First-principles data

1. cubic CaBi₄Cu₃O₁₂ (space group Im3̄): r²SCAN+U sizes of spin moments (with spin-orbit coupling, Cu) 0.61 μB
2. monoclinic Sr₂InHfO₆ (space group P2₁/c): r2SCAN meta-GGA sizes of spin moments (with spin-orbit coupling, O) 0.16 μB, net spin moment (with spin-orbit coupling) 0.99 μB per formula unit
3. Mn2CoPt (space group P4/mmm): r2SCAN meta-GGA sizes of spin moments (with spin-orbit coupling, Mn) 3.58 μB, sizes of spin moments (with spin-orbit coupling, Co) 1.57 μB, sizes of spin moments (with spin-orbit coupling, Pt) 0.40 μB, net spin moment (with spin-orbit coupling) 9.04 μB per formula unit
4. monoclinic ReP₂O₇ (space group P2₁): r2SCAN meta-GGA sizes of spin moments (with spin-orbit coupling, Re) 1.44 μB